DFT results

compound	case	method	remark	result
amorphous gallium zinc oxide with an atomic Ga:Zn ratio of 1:2	O vacancy (charge +1; the missing O was bonded to 1 Ga and 2 Zn; nearest metals Ga at 1.7 Å, Zn at 1.9 Å, Zn at 2.3 Å, Ga at 3.0 Å and Ga at 3.5 Å)	LAK on r2SCAN geometries	not checked against measurements; a learned potential made the glass; this form is never the stable one in HSE06	standard deviation of the whole ESR pattern from In, Ga and H hyperfine splittings 82.4 mT; standard deviation of the whole ESR pattern from In, Ga and H hyperfine splittings (without the nucleus that adds most) 1.6 mT; participation ratio of the spin (as a share of a cell of about 160 atoms) 0.047
amorphous Ga-Zn oxide (Ga:Zn = 1:5)	O vacancy holding one H (charge 0; as H on metal; the missing O was bonded to 5 Zn; nearest metals Zn at 2.0 Å, Zn at 2.2 Å, Zn at 2.2 Å, Zn at 2.4 Å and Zn at 2.4 Å)	HSE06 on r2SCAN geometries	not checked against measurements; a learned potential made the glass; it may ionize in a larger cell; this form is never the stable one in HSE06	standard deviation of the whole ESR pattern from In, Ga and H hyperfine splittings 5.8 mT; standard deviation of the whole ESR pattern from In, Ga and H hyperfine splittings (without the nucleus that adds most) 1.5 mT; participation ratio of the spin (as a share of a cell of about 150 atoms) 0.049
amorphous InGaZnO4 of low density (5.24 g/cm³)	O vacancy holding one H (charge 0; as H on metal; the missing O was bonded to 1 In, 1 Ga and 1 Zn; nearest metals Ga at 1.7 Å, Zn at 1.9 Å, Zn at 2.9 Å, In at 3.1 Å and In at 3.6 Å)	r2SCAN meta-GGA	not checked against measurements; a learned potential made the glass; it may ionize in a larger cell	standard deviation of the whole ESR pattern from In, Ga and H hyperfine splittings 448.7 mT; standard deviation of the whole ESR pattern from In, Ga and H hyperfine splittings (without the nucleus that adds most) 54.0 mT; participation ratio of the spin (as a share of a cell of about 170 atoms) 0.048
amorphous In-Ga-Zn oxide (In:Ga:Zn = 5:1:6)	interstitial H (charge 0; as H on metal; nearest metals Zn at 1.7 Å, In at 2.3 Å, In at 2.5 Å, In at 3.1 Å and Zn at 3.2 Å)	LAK on r2SCAN geometries	not checked against measurements; a learned potential made the glass; the structure isn't a minimum in HSE06; this form is never the stable one in HSE06	standard deviation of the whole ESR pattern from In, Ga and H hyperfine splittings 22.5 mT; standard deviation of the whole ESR pattern from In, Ga and H hyperfine splittings (without the nucleus that adds most) 16.1 mT; participation ratio of the spin (as a share of a cell of about 160 atoms) 0.058
amorphous In-Ga-Zn oxide (In:Ga:Zn = 1:3:2)	O vacancy (charge +1; the missing O was bonded to 3 Ga; nearest metals Ga at 1.7 Å, Ga at 1.7 Å, Zn at 3.1 Å, Ga at 3.3 Å and Zn at 3.3 Å)	HSE06 on r2SCAN geometries	not checked against measurements; a learned potential made the glass; this form is never the stable one in HSE06	standard deviation of the whole ESR pattern from In, Ga and H hyperfine splittings 80.5 mT; standard deviation of the whole ESR pattern from In, Ga and H hyperfine splittings (without the nucleus that adds most) 12.4 mT; participation ratio of the spin (as a share of a cell of about 170 atoms) 0.036
In-Ga-Zn oxide (amorphous, 3:1:2 metal atomic ratio)	O vacancy holding one H (charge 0; with one electron trapped on metals)	HSE06 on r2SCAN geometries	not checked against measurements; a learned potential made the glass; such forms are almost never the stable ones; most sites may ionize in a larger cell	standard deviation of the whole ESR pattern from In, Ga and H hyperfine splittings (mean over 4 sites) 465.9 mT; standard deviation of the whole ESR pattern from In, Ga and H hyperfine splittings (lowest of 4 sites) 66.9 mT; standard deviation of the whole ESR pattern from In, Ga and H hyperfine splittings (highest of 4 sites) 754.4 mT; scatter (1σ) of the standard deviation of the whole ESR pattern from In, Ga and H hyperfine splittings (over 4 sites) 327.6 mT
amorphous indium gallium oxide with an atomic In:Ga ratio of 1:5	O vacancy (charge +1; the missing O was bonded to 3 Ga; nearest metals Ga at 1.6 Å, Ga at 1.8 Å, Ga at 2.1 Å, Ga at 3.2 Å and Ga at 3.9 Å)	LAK on r2SCAN geometries	not checked against measurements; a learned potential made the glass; this form is never the stable one in HSE06	standard deviation of the whole ESR pattern from In, Ga and H hyperfine splittings 68.3 mT; standard deviation of the whole ESR pattern from In, Ga and H hyperfine splittings (without the nucleus that adds most) 24.7 mT; participation ratio of the spin (as a share of a cell of about 180 atoms) 0.041
In-Ga-Zn oxide (amorphous, 1:3:6 metal atomic ratio)	interstitial H (charge 0; as H on metal; nearest metals Zn at 1.8 Å, Zn at 1.8 Å, Zn at 2.1 Å, Zn at 2.4 Å and Ga at 3.0 Å)	LAK on r2SCAN geometries	not checked against measurements; a learned potential made the glass; the structure isn't a minimum in HSE06; this form is never the stable one in HSE06	standard deviation of the whole ESR pattern from In, Ga and H hyperfine splittings 11.4 mT; standard deviation of the whole ESR pattern from In, Ga and H hyperfine splittings (without the nucleus that adds most) 5.7 mT; participation ratio of the spin (as a share of a cell of about 150 atoms) 0.079